{"formula": "CsFeScF6", "sg": "No. 5", "xc": "r2SCAN+U shifted to the HSE06 gap", "optical absorption edge at 1 μm⁻¹ (direct transitions only) [eV]": 4.73, "computed absorption onset relative to the band gap [eV]": 0.64, "optical absorption edge at 10 μm⁻¹ (direct transitions only) [eV]": 8.40, "coefficient of direct absorption for 589 nm light [per μm]": 0.00, "ideal solar cell efficiency for a 0.5 μm thick absorber with direct absorption only [%]": 0.0}